First-principles data

Sc4BiAsTe2 (space group P2/m, No. 10) by DFT (r2SCAN) → electrons per atom (filled shells, Sc 3d) 1.9, band centre from the Fermi level (filled shells, Sc 3d) -2.73 eV, electrons per atom (filled shells, Bi 6s) 1.6, band centre from the Fermi level (filled shells, Bi 6s) -11.54 eV, electrons per atom (filled shells, Bi 6p) 4.0, band centre from the Fermi level (filled shells, Bi 6p) -2.97 eV
ScHfNi4Ga2 (space group P-6m2, No. 187) by DFT (r2SCAN) → electrons per atom (filled shells, Ga 4s) 1.2, band centre from the Fermi level (filled shells, Ga 4s) -7.19 eV, electrons per atom (filled shells, Ga 4p) 2.6, band centre from the Fermi level (filled shells, Ga 4p) -3.19 eV
Rb2CuAsO4 (space group P21/m) by DFT (r2SCAN) → electrons per atom (filled shells, As 4p) 1.2, band centre from the valence band top (filled shells, As 4p) -5.81 eV, electrons per atom (filled shells, O 2p) 5.1, band centre from the valence band top (filled shells, O 2p) -3.64 eV
Sc8As3NS3 (space group R-3m, No. 166) by DFT (r2SCAN) → electrons per atom (filled shells, Sc 3d) 1.8, band centre from the Fermi level (filled shells, Sc 3d) -2.79 eV, electrons per atom (filled shells, As 4s) 1.5, band centre from the Fermi level (filled shells, As 4s) -11.49 eV, electrons per atom (filled shells, As 4p) 4.0, band centre from the Fermi level (filled shells, As 4p) -3.31 eV
Ba3LaInW2O12 (space group R3m, No. 160) by DFT (r2SCAN) → electrons per atom (filled shells, O 2p) 5.0, band centre from the valence band top (filled shells, O 2p) -1.96 eV
RbLiInF5 (space group C2/c) by DFT (r2SCAN) → electrons per atom (filled shells, F 2p) 5.7, band centre from the valence band top (filled shells, F 2p) -0.93 eV
La2AlSi2 (space group Pbam, No. 55) by DFT (r2SCAN) → electrons per atom (filled shells, La 5d) 2.3, band centre from the Fermi level (filled shells, La 5d) -2.21 eV, electrons per atom (filled shells, La 4f) 0.2, band centre from the Fermi level (filled shells, La 4f) -1.61 eV, electrons per atom (filled shells, Al 3p) 1.9, band centre from the Fermi level (filled shells, Al 3p) -2.29 eV
Sc2RhGa2 (space group C2/m, No. 12) by DFT (r2SCAN) → electrons per atom (filled shells, Sc 3d) 1.7, band centre from the Fermi level (filled shells, Sc 3d) -1.77 eV, electrons per atom (filled shells, Rh 4d) 8.4, band centre from the Fermi level (filled shells, Rh 4d) -2.69 eV, electrons per atom (filled shells, Ga 4s) 1.2, band centre from the Fermi level (filled shells, Ga 4s) -6.63 eV